Calculated properties

InLa₂O₂ [I4/mmm] | r2SCAN shifted to the HSE06 gap | n_o(589 nm) 1.95 | refractive index n_c at 589 nm 3.15
CoO₂ [C2/m] | r2SCAN+U+rVV10 shifted to the HSE06 gap | RI at 589 nm (close to the ab-plane normal) 2.56 | refractive index for 589 nm light polarised at an angle of 3° to the a-axis 3.43 | refractive index along the b axis at 589 nm 3.44
GaTlNa₂Se₄ [I4̄2m] | r2SCAN+rVV10 shifted to the HSE06 gap | n_o(589 nm) 2.92 | refractive index n_c at 589 nm 3.38
Ga2Te3 [I41md] | r2SCAN+rVV10 shifted to the HSE06 gap | n_o(589 nm) 3.17 | refractive index n_c at 589 nm 3.01
GaIr₂Ta₂Sb [I4̄2d] | r2SCAN shifted to the HSE06 gap | n_o(589 nm) 4.74 | refractive index n_c at 589 nm 4.82
Ra₂CmMoO₆ [I4/mmm] | r2SCAN+U shifted to the HSE06 gap | n_o(589 nm) 2.45 | refractive index n_c at 589 nm 2.56
Ti(CO3)2 [P21/c] | r2SCAN shifted to the HSE06 gap | refractive index along c* at a wavelength of 589 nm 1.80 | refractive index along the b axis at 589 nm 2.05 | refractive index along the a axis at 589 nm 2.07
GaBiSr₃O₆ [P2₁/c] | r2SCAN shifted to the HSE06 gap | index of refraction at 589 nm for light polarized 20° from the c-axis 2.04 | refractive index along the b axis at 589 nm 2.05 | refractive index for 589 nm light polarised at an angle of 24° to the a-axis 2.07
USc₃Na₃Se₈ [R3̄m] | r2SCAN+rVV10 shifted to the HSE06 gap | n_o(589 nm) 2.85 | refractive index n_c at 589 nm 2.39
TiNiAsO₆ [P3̄1c] | r2SCAN+U shifted to the HSE06 gap | n_o(589 nm) 1.81 | refractive index n_c at 589 nm 0.61
Mn3OF8 [P-1] | r2SCAN+U shifted to the HSE06 gap | 589 nm refractive index along an indicatrix axis inclined at 53° to b 1.84 | index of refraction at 589 nm for light polarized 40° from the c-axis 2.05 | refractive index for 589 nm light polarised at an angle of 48° to the a-axis 2.19
Fe₃Na₇O₈ [P1̄] | r2SCAN+U shifted to the HSE06 gap | index of refraction at 589 nm for light polarized 29° from the c-axis 1.80 | 589 nm refractive index along an indicatrix axis inclined at 48° to b 1.81 | refractive index for 589 nm light polarised at an angle of 17° to the a-axis 1.85